{"formula": "AcAlV₂O₈ (actinium aluminum vanadium oxide)", "sg": "P3̄m1", "xc": "r2SCAN shifted to the HSE06 gap", "onset of direct absorption at 1 per μm [eV]": 5.04, "calculated onset above band gap [eV]": 0.22, "onset of direct absorption at 10 per μm [eV]": 5.24, "direct absorption at 589 nm [per μm]": 0.00, "efficiency of an ideal solar cell 0.5 μm thick by direct absorption [%]": 0.0}
{"formula": "BiLa₃O₄Br₄", "sg": "Pmm2", "xc": "r2SCAN shifted to the HSE06 gap with spin–orbit coupling", "onset of direct absorption at 1 per μm [eV]": 4.02, "calculated onset above band gap [eV]": 0.22, "onset of direct absorption at 10 per μm [eV]": 4.25, "direct absorption at 589 nm [per μm]": 0.00, "efficiency of an ideal solar cell 0.5 μm thick by direct absorption [%]": 0.0}
{"formula": "C₁₄H₁₂BrClOS", "sg": "P1", "xc": "r2SCAN+rVV10 shifted to the HSE06 gap", "onset of direct absorption at 1 per μm [eV]": 4.52, "calculated onset above band gap [eV]": 0.04, "onset of direct absorption at 10 per μm [eV]": 4.55, "direct absorption at 589 nm [per μm]": 0.00, "efficiency of an ideal solar cell 0.5 μm thick by direct absorption [%]": 0.0}
{"formula": "CsRb3Zn2H8", "sg": "P-3m1", "xc": "r2SCAN shifted to the HSE06 gap", "onset of direct absorption at 1 per μm [eV]": 4.02, "calculated onset above band gap [eV]": 0.03, "onset of direct absorption at 10 per μm [eV]": 4.88, "direct absorption at 589 nm [per μm]": 0.00, "efficiency of an ideal solar cell 0.5 μm thick by direct absorption [%]": 0.0}
{"formula": "YTa7O19", "sg": "P-6c2", "xc": "r2SCAN shifted to the HSE06 gap", "onset of direct absorption at 1 per μm [eV]": 4.94, "calculated onset above band gap [eV]": 0.11, "onset of direct absorption at 10 per μm [eV]": 5.29, "direct absorption at 589 nm [per μm]": 0.00, "efficiency of an ideal solar cell 0.5 μm thick by direct absorption [%]": 0.0}
{"formula": "C₆H₅FN₂O", "sg": "P2₁/c", "xc": "r2SCAN+rVV10 shifted to the HSE06 gap", "onset of direct absorption at 1 per μm [eV]": 3.77, "calculated onset above band gap [eV]": 0.05, "onset of direct absorption at 10 per μm [eV]": 3.81, "direct absorption at 589 nm [per μm]": 0.00, "efficiency of an ideal solar cell 0.5 μm thick by direct absorption [%]": 0.3}
{"formula": "C₂₄H₂₈LiN₈PrS₄", "sg": "I4̄", "xc": "r2SCAN+rVV10 shifted to the HSE06 gap", "remark": "4f levels left out", "onset of direct absorption at 1 per μm [eV]": 3.57, "calculated onset above band gap [eV]": 0.23, "onset of direct absorption at 10 per μm [eV]": 3.97, "direct absorption at 589 nm [per μm]": 0.00, "efficiency of an ideal solar cell 0.5 μm thick by direct absorption [%]": 1.1}
{"formula": "AgPd(BF4)F2", "sg": "P1", "xc": "r2SCAN shifted to the HSE06 gap", "onset of direct absorption at 1 per μm [eV]": 3.10, "calculated onset above band gap [eV]": 0.03, "onset of direct absorption at 10 per μm [eV]": 3.13, "direct absorption at 589 nm [per μm]": 0.00, "efficiency of an ideal solar cell 0.5 μm thick by direct absorption [%]": 3.5}
{"formula": "KAg2Zn2Cl7", "sg": "R32", "xc": "r2SCAN+rVV10 shifted to the HSE06 gap", "onset of direct absorption at 1 per μm [eV]": 4.64, "calculated onset above band gap [eV]": 0.04, "onset of direct absorption at 10 per μm [eV]": 5.79, "direct absorption at 589 nm [per μm]": 0.00, "efficiency of an ideal solar cell 0.5 μm thick by direct absorption [%]": 0.0}
{"formula": "SnRbI₂Br", "sg": "P2₁/m", "xc": "r2SCAN+rVV10 shifted to the HSE06 gap", "onset of direct absorption at 1 per μm [eV]": 3.30, "calculated onset above band gap [eV]": 0.19, "onset of direct absorption at 10 per μm [eV]": 3.37, "direct absorption at 589 nm [per μm]": 0.00, "efficiency of an ideal solar cell 0.5 μm thick by direct absorption [%]": 2.2}
{"formula": "Pb₂CuO₂H₂Cl₃", "sg": "I4₁/acd", "xc": "r2SCAN shifted to the HSE06 gap with spin–orbit coupling", "onset of direct absorption at 1 per μm [eV]": 3.08, "calculated onset above band gap [eV]": 0.18, "onset of direct absorption at 10 per μm [eV]": 3.98, "direct absorption at 589 nm [per μm]": 0.00, "efficiency of an ideal solar cell 0.5 μm thick by direct absorption [%]": 3.9}
{"formula": "Ca₂LaFe₃O₈ (calcium lanthanum iron oxide)", "sg": "Pmc2₁", "xc": "r2SCAN+U shifted to the HSE06 gap", "onset of direct absorption at 1 per μm [eV]": 3.69, "calculated onset above band gap [eV]": 0.22, "onset of direct absorption at 10 per μm [eV]": 4.14, "direct absorption at 589 nm [per μm]": 0.00, "efficiency of an ideal solar cell 0.5 μm thick by direct absorption [%]": 0.6}